{"formula": "CaAl2Se2S2", "sg": "Cccm", "xc": "r²SCAN", "effective electron mass in the b direction [m_0]": 0.53, "electron effective mass along [100] [m_0]": 0.62, "electron effective mass along [001] [m_0]": 1.9}
{"formula": "SrLa2ThN4", "sg": "Fmm2", "xc": "r²SCAN", "computed minimum direct band gap with spin-orbit coupling [eV]": 0.69}
{"formula": "Hf2Pt3", "sg": "Cmcm", "xc": "r²SCAN", "D(E_F) with spin-orbit interaction [per eV per atom]": 0.44, "atomisation energy per atom including spin-orbit effects [eV per atom]": 6.66}
{"formula": "TaCr4Al", "sg": "F-43m", "xc": "r²SCAN", "interband imaginary permittivity ε″ at 0.5 eV": 22, "interband imaginary permittivity ε″ at 0.75 eV": 50, "interband imaginary permittivity ε″ at 1 eV": 50, "interband imaginary permittivity ε″ at 1.25 eV": 55, "interband imaginary permittivity ε″ at 1.5 eV": 64, "interband imaginary permittivity ε″ at 2 eV": 34}
{"formula": "YRu2GeSi", "sg": "I4mm", "xc": "r²SCAN", "ρλ along the worst axis [×10⁻¹⁶ Ω m²]": 17.6}
{"formula": "CaAsF5", "sg": "P2_1/c", "xc": "r²SCAN", "average Bader volume per Ca atom [Å³]": 12.1, "average Bader volume per As atom [Å³]": 13.6, "average Bader volume per F atom [Å³]": 14.9}
{"formula": "Zn5Ga2Al", "sg": "Pbam", "xc": "r²SCAN", "real part of the relative permittivity at 633 nm": -30, "imaginary part of the dielectric function at 633 nm": 30}
{"formula": "NaAlO2", "sg": "P4_12_12", "xc": "r²SCAN", "E_hull [meV atom⁻¹]": 0.0, "energy of cohesion [eV per atom]": 5.40, "D_calc [g cm⁻³]": 2.74, "expt.": "NaAlO2 (β, Pna21): density 2.74 g/cm³"}
{"formula": "Ba2GdTaO6", "sg": "Fm-3m", "xc": "r²SCAN", "total magnetic moment per atom [μ_B/atom]": 0.7}
{"formula": "KZn4AsP2", "sg": "R-3m", "xc": "r2SCAN shifted to the HSE06 gap", "refractive index extrapolated to infinite wavelength": 3.13, "high-frequency dielectric constant": 9.79, "optical constant n at 589 nm": 3.82, "zero-frequency electronic birefringence Δn(0)": 0.228, "optical birefringence at 589 nm": 0.513, "direct-transition absorption onset at α = 1 × 10⁴ cm⁻¹ [eV]": 1.47}
{"formula": "Cs2GdYO4", "sg": "P-3m1", "xc": "r²SCAN", "ΔE to next VB (same spin) [eV]": 0.00}
{"formula": "Na2CuBe2O4", "sg": "C2/m", "xc": "r²SCAN", "total magnetic moment per atom [μ_B/atom]": 0.0}
{"formula": "La6Zn5", "sg": "Immm", "xc": "r²SCAN", "intraband plasma frequency [eV]": 2.90, "√⟨v_F²⟩ [×10⁵ m/s]": 2.96, "λ × ρ_0 [×10⁻¹⁶ Ω m²]": 18.8, "ω_p,min [eV]": 2.72, "largest intraband plasma frequency [eV]": 3.00, "resistivity scaling figure of merit ρλ for the best axis [×10⁻¹⁶ Ω m²]": 17.8}
{"formula": "Ba8P5H", "sg": "I-4", "xc": "r2SCAN + SOC", "valence-band spin splitting [meV]": 30, "spin-splitting coefficient α_VB [eV Å]": 0.19, "conduction-band spin splitting [meV]": 1}
{"formula": "Sc6Ir2In", "sg": "Immm", "xc": "r²SCAN", "Sc 3d orbital occupancy per atom": 1.8, "occupied Sc 3d band center relative to the Fermi level [eV]": -1.70, "Ir 5d orbital occupancy per atom": 8.1, "occupied Ir 5d band center relative to the Fermi level [eV]": -3.09, "In 5s orbital occupancy per atom": 1.3, "occupied In 5s band center relative to the Fermi level [eV]": -5.90}
{"formula": "Rh2CrIn", "sg": "Fm-3m", "xc": "r²SCAN", "formation enthalpy [eV per atom]": -0.3}